Computed values

Formula & Case & Theory & Remark & Result \\
\hline
an isolated pair of neutral Co and Ni atoms & lowest electronic state found, relative to the separate atoms & scalar-relativistic ωB97M-V & not checked against measurements & interatomic potential at 1.2 Å 25.36 eV; interatomic potential at 1.3 Å 15.34 eV; interatomic potential at 1.4 Å 8.899 eV; interatomic potential at 1.5 Å 5.030 eV; interatomic potential at 1.6 Å 2.777 eV; interatomic potential at 1.8 Å 0.174 eV \\
bare GaAs(110) & C atom (in C2H5Zn; bonded to 3 H and C) of reacted ZnEt2 (split into C2H5Zn (on As) and C2H5 (on Ga)), coverage 0.74 per nm² & r²SCAN ΔSCF on r²SCAN+rVV10 geometries & not checked against measurements; other products may be lower & core-level C 1s binding-energy shift (relative to C bonded to 3 H and C in gaseous ZnEt2) -1.03 eV; initial-state part of the C 1s shift (relative to C bonded to 3 H and C in gaseous ZnEt2) 0.58 eV; final-state (screening) part of the C 1s shift (relative to C bonded to 3 H and C in gaseous ZnEt2) -1.61 eV \\
gas-phase dissociative electron attachment e⁻ + Sb(OMe)3 → Sb(OMe)2⁻ + OCH3 & - & ωB97M-V//ωB97X-D3(BJ) & not checked against measurements & thermochemical reaction threshold ΔE(0 K) 1.98 eV \\
polar orthorhombic (Pca21) Hf0.5Zr0.5O2 with Lu on 6.25% of the cation sites and Ta on 6.25% of the cation sites & stress-free, one quasi-random Hf14Zr14Lu2Ta2O64 cell, uniform polarization reversal with oxygen crossing the cation planes, through Pbcm & r²SCAN+rVV10 & - & anion switching displacement relative to the cations (mean) 0.693 Å; Z* of an anion averaged over its travel -2.03 e \\